Calculated properties

1. Lu8O8STe3 (P4/mmm, no. 123): mBJ harmonic average of the effective mass of holes over crystal directions 0.467 m0